Calculated properties

r²SCAN gives Hf₂Ir₂Co₂ZnIn [No. 115] a net magnetization of 0.16 Bohr magnetons per atom.

HSE06 gives the (100) surface of MnPdNiGa [I-4m2] (5.7 Å film) a net magnetization of 1.21 Bohr magnetons per atom.

HSE12s gives the (11-20) surface of PbMn2O6 [P-31m] (7.4 Å film) (remark: not the ground state) a net magnetization of 0.44 Bohr magnetons per atom.

r²SCAN predicts that the (100) BaMnFeP₂ surface [No. 119] (thickness t = 7.6 Å) has a net magnetization of 0.95 Bohr magnetons per atom.